rock-salt PbS, Cu-for-Pb substitution (CuPb), chemical potentials referenced to the elemental phases by rev-vdW-DF2 with HSE06 band edges (remark: not checked against measurements) => formation energy with the Fermi level at midgap 1.14 eV, favoured charge state with the Fermi energy at the middle of the band gap -1 e
ordered Hf0.5Zr0.5O2 (Cmmm, orthorhombic), Re-for-Hf substitution (ReHf), chemical potentials referenced to the elemental phases by HSE06 (remark: a hybrid suits this metal reservoir poorly; not checked against measurements) => formation energy with the Fermi level at midgap 6.99 eV, favoured charge state with the Fermi energy at the middle of the band gap 0.00 e, ΔEf(q = +3) with the Fermi energy at the VBM 0.63 eV, ΔEf(q = +2) with the Fermi energy at the VBM 2.28 eV, ΔEf(q = +1) with the Fermi energy at the VBM 4.47 eV, ΔEf(q = 0) with the Fermi energy at the VBM 6.99 eV
cubic AsB (F-43m, cubic), vanadium-for-B substitution, chemical potentials referenced to the elemental phases by HSE06 (remark: a hybrid suits this metal reservoir poorly; not checked against measurements) => formation energy with the Fermi level at midgap 2.66 eV, favoured charge state with the Fermi energy at the middle of the band gap 0.00 e, ΔEf(q = +1) with the Fermi energy at the VBM 2.37 eV, ΔEf(q = 0) with the Fermi energy at the VBM 2.66 eV, ΔEf(q = -1) with the Fermi energy at the VBM 3.58 eV
InAl3P4 (P-43m), interstitial Fe, an ordered alloy, with the pure elements as reservoirs by rev-vdW-DF2 with HSE06 band edges (remark: a lower state may be missing; not checked against measurements) => formation energy with the Fermi level at midgap 2.15 eV, favoured charge state with the Fermi energy at the middle of the band gap 1 e
cubic ordered ZnSe0.25S0.75 (P-43m, cubic), H interstitial (H_i), ordered alloy, elemental reference states for all atomic chemical potentials by rev-vdW-DF2 with HSE06 band edges (remark: a lower state may be missing; not checked against measurements) => formation energy with the Fermi level at midgap 1.26 eV, favoured charge state with the Fermi energy at the middle of the band gap 1 e
tetragonal ordered AlSb0.5As0.5 (P-4m2, tetragonal), Te-for-As substitution (TeAs), ordered alloy, elemental reference states for all atomic chemical potentials by HSE06 (remark: not checked against measurements) => formation energy with the Fermi level at midgap 0.23 eV, favoured charge state with the Fermi energy at the middle of the band gap 1 e, ΔEf(q = +1) with the Fermi energy at the VBM -0.44 eV
α-AlF3 (R-3c, rhombohedral), Er-for-Al substitution (ErAl), chemical potentials referenced to the elemental phases by r2SCAN with HSE06 band edges (remark: not converged with the cell's size; the guest's 4f shell is frozen; not checked against measurements) => formation energy with the Fermi level at midgap -0.72 eV, favoured charge state with the Fermi energy at the middle of the band gap 0.00 e